DFT results

formula, space group, case, theory, remark, result
the third transition state in the aqueous cleavage of the Si-N bond of Si(NHSiH3)2F-NHSiH3 (a cluster model of silicon nitride) by H2O2 (keeping its O-O bond), -, "3 further explicit waters, etchant at 1 mol/L, associative path; at this point: Si-N breaks", B3LYP-D4/C-PCM, -, silicon–nitrogen separation along the bond to the leaving group 2.550 Å; unsigned wavenumber of the imaginary mode 103 cm⁻¹
amorphous SiO2 with 4.1 OH groups per square nanometer, -, "reaction O-H* + O-TaCl4* → (O)2TaCl3* + HCl (later ligand exchange; following O-H* + TaCl5 → O-TaCl4* + HCl; the grafted Ta is bonded to one O and one OH of the surface), 1.45 nm² cell", r²SCAN+rVV10, one patch of a glass that a learned potential made; the saddle may be that of another motion, QTAIM (Bader) charge of the reacting Ta atom at the transition state 2.82 e; QTAIM (Bader) charge of the reacting Cl atom at the transition state -0.43 e
amorphous ternary oxide containing indium and zinc in a mole ratio of 1 to 3, -, "O atom (bonded to 1 In and 3 Zn; 2.84 Å from the defect) at an O vacancy holding two H (charge 0; as two H on metals; the missing O was bonded to 1 In and 3 Zn; nearest metals Zn at 1.9 Å, Zn at 2.1 Å, Zn at 2.2 Å, In at 2.3 Å and Zn at 3.0 Å)", HSE06 on r²SCAN geometries, such values missed their lab check; a learned potential made the glass, oxygen-17 quadrupolar coupling C_Q -2.54 MHz
SiCl4(a) → SiCl3(a) + Cl(a) on CoSi2(110)-Co/Si, -, -, r²SCAN+rVV10//rev-vdW-DF2, not checked against measurements, "energy change of the surface reaction, each species adsorbed on its own -1.09 eV"
perovskite (BaTiO3)_8 cell with 1 Ba missing and Ta occupying 2 of the Ti positions, -, "lowest arrangement found, stress-free, space group Cm, pseudocubic axes a ≤ b ≤ c, single domain at 0 K and fixed strain", DFT (PBEsol), "the same calculation in r2SCAN+rVV10 missed its lab check; the cell is polar, so this may be a frozen ferroelectric's response", lowest principal static k-value 57.1; intermediate principal component of the diagonalized static dielectric tensor 107; maximum principal static relative permittivity 109
the reactant complex of the gas-phase ligand exchange YCl3 + Al(CH3)3 → Y(CH3)Cl2 + Al(CH3)2Cl, -, singlet, PW6B95-D3(BJ)//ωB97X-D3(BJ), not checked against measurements, 298 K enthalpy referenced to the isolated reactants -76.1 kJ mol⁻¹
the gas-phase dissociative ionization e⁻ + SnCl2(NH3) → SnCl(NH3)⁺ + Cl + 2 e⁻, -, -, PBE0-D3(BJ)//ωB97X-D3(BJ), not checked against measurements, thermodynamic threshold (T = 0 K) 10.30 eV
amorphous hydrogenated silicon nitride (SiN:H) with 20 atomic percent hydrogen (simulation cell Si44N62H26), -, "one H2 molecule, at one cell's lowest site, centred 2.02 Å from the nearest atom of the undisturbed glass, closest contact H to H 2.01 Å, at rest", r²SCAN+rVV10, the glass is a bond-switching model, Bader charge q_mol of the molecule -0.02 e; molecular bond distance d_mol 0.750 Å; largest shift in position of a host atom 0.14 Å; deformation energy of the glass 0.01 eV
Ta, Im-3m, hafnium on the tantalum sublattice at the γ_us configuration for (110) slip by 1/2[1-11], r2SCAN meta-GGA, not checked against measurements, "segregation energy at the site closest to the fault plane (negative = bound) -0.210 eV; change in fault energy per 1% of sites, estimated for a dilute random solid solution -8.5 mJ/m²"
gas-phase reaction CuCp(py) → CuCp + pyridine, -, py: pyridine, a collision-limit estimate on ωB97M(2)//PBE0-D3(BJ), not checked against measurements, "log10(k∞,max/s⁻¹) at 200 °C -3.1; log10(k∞,max/s⁻¹) at 300 °C 0.4; log10(k∞,max/s⁻¹) at 400 °C 2.8"
cubic BAs, F-43m, -, HSE06 (partly with r²SCAN force constants), -, upper frequency limit of the phonon spectrum 22.6 THz; direction-averaged v_ST 4.84 km s⁻¹; orientation-averaged fast shear wave velocity 5.32 km s⁻¹; directionally averaged longitudinal sound velocity 8.03 km s⁻¹
adsorbed H atom on the bare (111) surface of copper, -, coverage 1.14 per nm², r²SCAN+rVV10, -, closest bonding distance of adsorbate H to surface Cu 1.72 Å
Pd3Bi2S2, I2_13, r2SCAN structure, HSE06 + Boltzmann transport with a constant mean free path, not checked against measurements, "transverse ordinary magnetoresistance Δρ/ρ_0 (three-axis mean, B × mean free path = 100 T·nm) 0.92 %; transverse ordinary magnetoresistance Δρ/ρ_0 (three-axis mean, B × mean free path = 1000 T·nm) 41 %; longitudinal orbital magnetoresistance Δρ/ρ at Bℓ = 100 T nm, averaged over three axes 0.54 %; longitudinal orbital magnetoresistance Δρ/ρ at Bℓ = 1000 T nm, averaged over three axes 20 %"
amorphous ternary oxide containing indium and gallium in a mole ratio of 3 to 1, -, "O atom (bonded to 3 In; 2.96 Å from the defect) at an O vacancy (charge 0; the missing O was bonded to 3 In; nearest metals In at 1.7 Å, In at 2.0 Å, In at 2.1 Å, In at 3.7 Å and In at 3.7 Å)", r2SCAN meta-GGA, not checked against measurements; a learned potential made the glass; the structure isn't a minimum in HSE06; it may ionize in a larger cell; with the core hole its sign may differ, "initial-state O 1s core-level binding energy shift relative to the O average in the defect-free film -0.57 eV; O 1s binding energy shift in the initial-state approximation, relative to the same atom without the defect -0.04 eV"
ZnTe, F-43m, "perfect 60° dislocation, Burgers vector 1/2⟨110⟩, line along ⟨110⟩, glide plane (111), core structure: glide set, with a 5/7 ring and a single period, dipole array with cores 21 Å apart", HSE06 on r²SCAN geometries, "the same calculation in r2SCAN missed its lab check; the cell has little or no gap, so it may not be converged; depends a little on where the elastic correction puts the line; the structures' cores lie at unlike spacings", "relative core energy ΔE_core (vs the r2SCAN ground-state core, mean of Te and Zn cores) 0.084 eV/Å"
N(CH3)2-covered Si/Ti-terminated C54-TiSi2(131) (a < b < c setting), -, 1.11 nm² cell, rev-vdW-DF2, -, "work function Φ at 0.9 nm⁻² 4.17 eV; mean Bader partial charge summed over each adsorbate, at 0.9 adsorbates per square nanometer -0.43 e; work function Φ at 1.8 nm⁻² 4.04 eV; mean Bader partial charge summed over each adsorbate, at 1.8 adsorbates per square nanometer -0.44 e; work function Φ at 2.7 nm⁻² 3.96 eV; mean Bader partial charge summed over each adsorbate, at 2.7 adsorbates per square nanometer -0.45 e"